Calculated properties

Crystal  System  Method  Remark  Thermochemical threshold energy at 0 K [eV]
gas-phase dissociative ionization e⁻ + BH(NEt2) → BH⁺ + NEt2 + 2 e⁻  -  CCSD(T)//ωB97X-D3(BJ)  not checked against measurements  14.28
gas-phase dissociative ionization e⁻ + Rh(iPr-amd)(CO)2 → Rh(iPr-amd)(CO) + CO⁺ + 2 e⁻  iPr-amd: N,N'-diisopropylacetamidinato  PBE0-D3(BJ)//ωB97X-D3(BJ)  not checked against measurements  16.31
the gas-phase dissociative ionization e⁻ + ReO2Cl2 → ReO2Cl + Cl⁺ + 2 e⁻  -  r2SCAN-D4//ωB97X-D3(BJ)  not checked against measurements  16.51
the gas-phase dissociative electron attachment e⁻ + Si(vinyl)Cl3 → SiCl3⁻ + C2H3  -  r2SCAN-D4//ωB97X-D3(BJ)  not checked against measurements  1.25
gas-phase ion-pair formation e⁻ + SiMe3(SH) → SiMe3⁺ + SH⁻ + e⁻  -  PBE0-D3(BJ)//ωB97X-D3(BJ)  not checked against measurements  7.99
gas-phase dissociative electron attachment e⁻ + BMe2(NSi2H6) → BMe(NSi2H6)⁻ (rearranged) + CH3  -  PBE0-D3(BJ)//ωB97X-D3(BJ)  not checked against measurements  2.15
dissociative attachment process e + GeOBr → O + GeBr⁻ in the gas phase  -  r2SCAN-D4//ωB97X-D3(BJ)  not checked against measurements  2.85
dissociative attachment process e + SiH2Br → Br⁻ + SiH2 in the gas phase  -  r2SCAN-D4//ωB97X-D3(BJ)  not checked against measurements  0.07
gas-phase electron-impact dissociative ionization e + CuCl(N2) → CuCl⁺ + N2 + 2e  -  CCSD(T)//ωB97X-D3(BJ)  not checked against measurements  11.34
dissociative attachment process e + LaCl3(C2H4) → Cl + LaCl2(C2H4)⁻ in the gas phase  -  ωB97M-V//ωB97X-D3(BJ)  not checked against measurements  3.14
gas-phase dissociative electron attachment e⁻ + thiophene → C4H3S (SMILES [c]1ccsc1) + H⁻  -  ωB97M-V//ωB97X-D3(BJ)  not checked against measurements  4.21
process PtBr(g) + e⁻ → Pt(g) + Br⁺(g) + 2e⁻  -  ωB97M-V//ωB97X-D3(BJ)  not checked against measurements; includes a large, rough spin-orbit shift; a ground state's spin is unsure  14.60
gas-phase dissociative electron attachment e⁻ + SnF4(SMe2) → SnF4⁻ + Me2S  -  PBE0-D3(BJ)//ωB97X-D3(BJ)  not checked against measurements  -1.46
gas-phase DEA channel (CuI)2 + e⁻ → CuI⁻ + CuI  -  ωB97M-V//ωB97X-D3(BJ)  not checked against measurements  1.00
gas-phase dissociative ionization e⁻ + SiF(NHMe) → Si(NHMe)⁺ + F + 2 e⁻  -  PBE0-D3(BJ)//ωB97X-D3(BJ)  not checked against measurements  12.86
the gas-phase dissociative electron attachment e⁻ + TaO2F → TaO2⁻ + F  -  CCSD(T)//ωB97X-D3(BJ)  not checked against measurements  3.54
the gas-phase dissociative ionization e⁻ + ReO2Me → ReO2 + CH3⁺ + 2 e⁻  -  B2GP-PLYP-D3(BJ)//ωB97X-D3(BJ)  not checked against measurements  13.30
gas-phase dissociative electron attachment e⁻ + Sn(vinyl) → Sn + C2H3⁻  -  B2GP-PLYP-D3(BJ)//ωB97X-D3(BJ)  not checked against measurements; an atom's spin-orbit lowering may be too small  2.09
the gas-phase dissociative ionization e⁻ + Ru(CO)3(PMe3) → Ru(CO)3 + PMe3⁺ + 2 e⁻  -  r2SCAN-D4//ωB97X-D3(BJ)  not checked against measurements  9.75
F⁻ + BiF⁺ ion-pair channel of gas-phase BiF2 under electron impact  -  ωB97M-V//ωB97X-D3(BJ)  not checked against measurements  8.82
gas-phase dissociative electron attachment e⁻ + nPrSH → nPr⁻ + SH  parent molecule: 1-propanethiol  B2GP-PLYP-D3(BJ)//ωB97X-D3(BJ)  not checked against measurements  3.18
gas-phase dissociative ionization e⁻ + BH2(NMe3) → BH2⁺ + NMe3 + 2 e⁻  -  CCSD(T)//ωB97X-D3(BJ)  not checked against measurements  9.93
gas-phase dissociative ionization e⁻ + PH2(OSiMe3) → PH2⁺ + OSiMe3 + 2 e⁻  -  ωB97M-V//ωB97X-D3(BJ)  not checked against measurements  13.67
the gas-phase ion-pair formation e⁻ + BaI2 → BaI⁺ + I⁻ + e⁻  -  B2GP-PLYP-D3(BJ)//ωB97X-D3(BJ)  not checked against measurements  5.77